Calculated properties

| Compound | Space group | System | Method | Result |
|---|---|---|---|---|
| L12 YPd3 | Pm-3m | (111) surface, 11.7 Å film | r2SCAN | mean NN distance 2.857 Å; vertical distance between the film's topmost and bottommost nuclei 9.450 Å; min. internuclear distance 2.842 Å |
| triclinic CuAsO<sub>2</sub> | P-1 | 2D sheet, 1 layer thick | rVV10 | mean NN distance 1.847 Å; vertical distance between the top and bottom atoms 1.555 Å; a-axis length 5.306 Å; unit-cell edge length b 6.083 Å |
| monoclinic Ti<sub>2</sub>NiAs | P2<sub>1</sub>/m | (010)-oriented surface, d<sub>slab</sub> = 7.1 Å | r2SCAN | mean NN distance 2.371 Å; vertical distance between the film's topmost and bottommost nuclei 5.781 Å; min. internuclear distance 2.316 Å |
| orthorhombic Pt<sub>2</sub>GeSi | Pmma | (100)-oriented surface, d<sub>slab</sub> = 9.8 Å | PBEsol | mean NN distance 2.451 Å; vertical distance between the film's topmost and bottommost nuclei 7.657 Å; min. internuclear distance 2.406 Å |
| monoclinic Au<sub>3</sub>Ag<sub>2</sub>In<sub>2</sub> | C2/m | (001)-oriented surface, d<sub>slab</sub> = 13.2 Å | PBEsol | mean NN distance 2.816 Å; vertical distance between the film's topmost and bottommost nuclei 11.66 Å; min. internuclear distance 2.756 Å |
| orthorhombic SrLaAgSTe<sub>2</sub> | Cmcm | (010)-oriented surface, d<sub>slab</sub> = 14.4 Å | HSE06 | mean NN distance 2.805 Å; vertical distance between the film's topmost and bottommost nuclei 12.65 Å; min. internuclear distance 2.683 Å |
| hexagonal CaLaPt<sub>4</sub>In<sub>2</sub> | P-6m2 | (11-20)-oriented surface, d<sub>slab</sub> = 11.5 Å | r2SCAN | mean NN distance 2.786 Å; vertical distance between the film's topmost and bottommost nuclei 9.282 Å; min. internuclear distance 2.688 Å |
| Fe2Co3Pd3 | P3m1 | (11-20) surface, 5.3 Å film | PBEsol | mean NN distance 2.396 Å; vertical distance between the film's topmost and bottommost nuclei 4.216 Å; min. internuclear distance 2.296 Å |